First-principles data

With PBEsol (partly with r²SCAN force constants) + T-matrix and Boltzmann transport, we obtain for interstitial Al in zinc-blende InAs in F-43m (charge +3, no free-carrier scattering, 1e20 defects/cm³) (remark: the same calculation in r2SCAN missed its lab check on dopants that give free carriers; the defect's scattering is probably a little low; the host's gap nearly or wholly closes in this functional) a lattice thermal conductivity κL at 300 K with the defect modeled as a massless force-constant perturbation of 11.9 W m⁻¹ K⁻¹.

Calculations on the decomposition of surface-bound SiH3N(CH3)2 to surface-bound SiH2N(CH3)2 and H on Si-terminated IrSi(011) (b < a < c) bearing an Cl precoverage of 7.6 per nm² (surface cell area 1.57 nm²) with r²SCAN+rVV10//rev-vdW-DF2 (remark: the same calculation in rev-vdW-DF2 missed its lab check on clean surfaces' barriers; it may split as it lands; the layer rearranges into a higher form than its reference, and a lower one may exist) yield a barrier height from the adsorbed reactant to the transition state of 0.36 eV.

Calculations on the reaction AsH2C(CH3)3(g) → AsH2* + C(CH3)3* (dissociative adsorption; AsH2 goes to the As atom and C(CH3)3 to the Al atom) at two bonded surface atoms (bare Al and bare As) on bare AlAs(110) surface (1.36 nm² surface cell) with r²SCAN+rVV10 (remark: not checked against measurements) yield an adsorption energy prior to reaction, negative for binding of -1.17 eV and an energy change on going from the separated reactants to the product of -0.88 eV.

Calculations on the product complex of the gas-phase oxygen transfer Ru(cymene) + N2O → RuO(cymene) + N2 (triplet; cymene: p-cymene) with ωB97X-D3(BJ) yield a N–O distance (bond broken in the reaction) of 2.70 Å, a nitrogen-oxygen bond order from Mayer analysis for the bond that the reaction breaks of 0.00, a d(Ru–O) for the bond formed by the reaction of 1.77 Å and a ruthenium-oxygen bond order from Mayer analysis for the bond that the reaction forms of 1.50.

Calculations on aqueous-phase Si–Si bond scission in the SiHF2-SiH3 cluster model of Si through acid hydrolysis by H3O⁺ (3 additional explicit water molecules, 1 M etchant, direct pathway without an adduct, not the lowest path found) with ωB97M-V/SMD//B3LYP-D4 (remark: this method missed its lab check; probably too high, as the hydronium must stay beside the bond) yield an effective activation Gibbs energy at 25 °C (maximum rise above the lowest preceding minimum, reactants included) of 154.1 kJ mol⁻¹.

Calculations on migration of the N interstitial in θ-aluminum(III) oxide in C2/m (path: the lowest for long-range travel along one line, charge -1) with HSE06 (remark: not checked against measurements) yield a ΔP_min, lowest principal value of the transition-state elastic dipole tensor less the orientational average of the ground-state one (P > 0 for expansion) of -6.3 eV, an intermediate principal component of the activation elastic dipole, saddle point minus orientation-averaged ground state (positive if it expands the crystal) of -2.3 eV and a max. principal value of the migration dipole tensor, transition state minus orientational average of the ground state (> 0 for expansion) of 4.7 eV.

Calculations on decohesion between adjacent (001) planes in silicon(IV) oxide in P42/mnm (rutile-type, interlayer spacing 1.33 Å at the cleavage plane, Si and O in the top layer of each surface) with r2SCAN (remark: on a k-mesh that may miss the band edges) yield a calculated band gap at a rigid opening of 0.15 Å of 6.18 eV, a calculated band gap at a rigid opening of 0.3 Å of 5.61 eV, a calculated band gap at a rigid opening of 0.45 Å of 4.89 eV, a calculated band gap at a rigid opening of 0.6 Å of 4.16 eV, a calculated band gap at a rigid opening of 0.8 Å of 3.29 eV and a calculated band gap at a rigid opening of 1.05 Å of 2.42 eV.

With r2SCAN, we obtain for migration of the Cl interstitial in vanadium aluminium carbide in P63/mmc (top of the 3D migration barrier, 6-fold V-coordinated Cl, host C off-lattice) a Cl LVM energy (lowest of 3 modes, fixed host) of 46 meV, a second-lowest of the three local vibrational mode energies of Cl (host atoms fixed) of 49 meV and a highest Cl vibrational frequency ħω in the rigid-lattice approximation of 53 meV.

With binary-encounter-Bethe (BEB) theory on G0W0 levels//ωB97X-D3(BJ), we obtain for gaseous RuF(CO) (name: carbonylfluororuthenium) (remark: not checked against measurements) a total electron ionization cross section at 70 eV of 9.86 Å², a total electron ionization cross section at 100 eV of 10.0 Å², a total electron ionization cross section at 200 eV of 8.59 Å², a total electron ionization cross section at 500 eV of 5.39 Å² and a total electron ionization cross section at 1000 eV of 3.36 Å².

Calculations on polar orthorhombic (Pca21) ZrO2 with La on 6.25% of the cation sites and compensating vacancies on 1.56% of the O sites (clamped to the polar phase's (111) plane at 0% biaxial strain, in its own lowest orientation, one quasi-random Zr30La2O63 cell) with r2SCAN (remark: not checked against measurements) yield a total energy difference with respect to the Pca2_1 ferroelectric film of 0.0 meV per formula unit.

Calculations on a Si dangling bond (backed by two Si and one O) near the interface of SiO2 on Si(001) (1.2 Å into the Si from interface 1, total charge 0, reaction: Si-H + NH3 → Si-NH2 + H2) with r²SCAN+rVV10 + transition-state theory with a kT/h prefactor (remark: one path at one site in one model; not checked against measurements) yield a log10 of the ZPE-corrected forward rate constant in s⁻¹ at 125 °C of 4.9, a log10 of the ZPE-corrected forward rate constant in s⁻¹ at 400 °C of 8.4, a log10 k_−1 (k_−1 in s⁻¹, reverse step, ZPE-corrected) at 125 °C of 1.2 and a log10 k_−1 (k_−1 in s⁻¹, reverse step, ZPE-corrected) at 400 °C of 6.2.

Calculations on the reaction O-H* + AlEt3 → O-AlEt2* + C2H6 (first ligand exchange) on a-InGaZnO4 slab with a surface OH concentration of 6.9 per nm² (1.16 nm² supercell) with transition-state theory on r²SCAN+rVV10 (remark: this method missed its lab check on barriers; one patch of a glass that a learned potential made) yield a log10 of the rate constant (s⁻¹) for reaction from the adsorbed state at 100 °C of 8.0, a log10 of the rate constant (s⁻¹) for reaction from the adsorbed state at 200 °C of 9.0, a log10 of the rate constant (s⁻¹) for reaction from the adsorbed state at 300 °C of 9.6 and a log10 of the rate constant (s⁻¹) for reaction from the adsorbed state at 400 °C of 10.0.